We ran ωB97X-D3(BJ) on gaseous NF2 (name: nitrogen difluoride) and found that its centre-to-ligand N–F distance is 1.342 Å and its bond angle ∠(F–N–F) is 103 degrees. We ran RPBE//r2SCAN+rVV10 on the reaction Zn* + 2 F* + 2 CH4(g) → Zn vacancy + Zn(CH3)2(g) + 2 HF(g) at a top Zn atom (originally bonded to 4 F and 1 O) on fluorinated wurtzite ZnO(10-10), with 11.9 F per nm² (1.34 nm² cell) (remark: r2SCAN+rVV10 missed its lab check on which materials etch; the surface is metastable, as it has a lower form) and found that its total reaction energy per atom removed is 3.10 eV. We ran B2GP-PLYP-D3(BJ)//ωB97X-D3(BJ) on free-electron capture by gas-phase Mn₂(CO)₁₀ with loss of neutral Mn(CO)₅ to form Mn(CO)₅⁻ (remark: not checked against measurements) and found that its thermochemical onset at 0 K is -1.61 eV. When intermediate 1 in the scission of the Si-Ge bond of SiGe (cluster model Si(GeH₃)(OH)₂-GeH₃) by HF in an aqueous medium (3 further explicit waters, etchant at 1 mol/L, associative path; at this point: adduct) is calculated with B3LYP-D4/C-PCM, the Si–Ge_LG distance (LG: leaving group) is 2.408 Å, the new Si–F bond length is 1.790 Å and the angle between the newly formed bond and the leaving-group bond is 87 degrees. We ran DFT-r2SCAN on oxygen vacancy (V_O) in amorphous indium gallium oxide with In:Ga = 1:2 (180-atom sample no. 5, Fermi level at the conduction band minimum, against ½O2) (remark: a learned potential made the glass; not checked against measurements) and found that its defect formation energy at the lowest-energy site, q = +2 is 2.23 eV and its defect formation energy at the lowest-energy site, q = 0 is 2.97 eV. We ran PBE0-D3(BJ)//ωB97X-D3(BJ) on gaseous Ru(dmae)2⁺ (doublet, cation of: bis(2-dimethylaminoethoxo)ruthenium) (remark: a ground state's spin is unsure) and found that its relative electronic energy of the quartet state (doublet = 0) is -0.04 eV. We ran HSE06-D3//r2SCAN+rVV10 on isobutene adsorbed on hydroxylated α-Al2O3(0001), with 15.3 bridging OH per nm² (coverage 0.73 per nm², intact) (remark: not checked against measurements) and found that its ΔE_ads (negative means binding) is -0.55 eV. We ran ωB97M-V//ωB97X-D3(BJ) on the gas-phase dissociative ionization e⁻ + VO(OMe) → V(OMe) + O⁺ + 2 e⁻ (remark: not checked against measurements) and found that its thermochemical onset at 0 K is 20.15 eV. We ran r2SCAN ΔSCF on r2SCAN+rVV10 geometries on a C atom (in a molecule with no bond to the surface; bonded to 3 H and C; C-C 1.52 Å; one of 2 alike) of intact adsorbed Zr(NEtMe)4 on a-SiO₂ with OH coverage of 4.1 nm⁻² (coverage 0.69 per nm²) (remark: not checked against measurements; one small patch, and a learned potential made the glass; the surface is metastable, as it has a lower form; at best metastable, as a reacted form is lower) and found that its core-level C 1s binding-energy shift (relative to C bonded to 3 H and C in gaseous Zr(NEtMe)4) is 0.03 eV, its initial-state part of the C 1s shift (relative to C bonded to 3 H and C in gaseous Zr(NEtMe)4) is 0.63 eV and its final-state (screening) part of the C 1s shift (relative to C bonded to 3 H and C in gaseous Zr(NEtMe)4) is -0.60 eV. When F incorporated on the P sublattice (F_P) in indium phosphide (neutral, F relaxed off the site, like an interstitial beside a vacancy) is calculated with PBEsol (partly with r2SCAN force constants) + T-matrix and Boltzmann transport (remark: the same calculation in r2SCAN missed its lab check; rough, as an atom is too loosely held to be harmonic), the kL (300 K, defect conc. 1e17 cm⁻³) is 50.3 W m-1 K-1, the 300 K lattice thermal conductivity at a defect density of 1E18 cm-3 is 44.9 W m-1 K-1, the lattice heat conductivity for 1 × 10¹⁹ defects per cubic centimeter at 300 K is 28.7 W m-1 K-1 and the lattice contribution to the thermal conductivity at 300 K with 1 × 10²⁰ defects per cm³ is 12.4 W m-1 K-1. When electron-impact ion-pair formation from gas-phase MoCl₃Br₂ giving MoCl₃Br⁺ and Br⁻ is calculated with CCSD(T)//ωB97X-D3(BJ) (remark: not checked against measurements; some of this molecule's thresholds have a large triples correction), the thermochemical onset at 0 K is 6.68 eV. We ran r2SCAN+rVV10 on a free-standing (001) film of 7 cation layers cut from polar orthorhombic (Pca21) ZrO2 (polar axis c, bare, faces named by its polarization as cut) (remark: not checked against measurements; the film left that phase as it relaxed, and what it became depends on the search) and found that its average M–O_2c bond length on the positive polar face is 2.03 Å, its average Bader charge on O atoms bonded to 2 cations at the positively polarized surface is -1.28 e, its average M–O_3c bond length on the positive polar face is 2.10 Å and its average Bader charge on O atoms bonded to 3 cations at the positively polarized surface is -1.33 e.